Computed values

Ti4AlCNO [Imm2, orthorhombic] by r2SCAN+rVV10 (remark: doubtful: it includes the strain energy of another functional's geometry) -> alloy formation enthalpy from the P-6m2 parent compounds Ti4AlC2O and Ti4AlN2O -27.20 meV/atom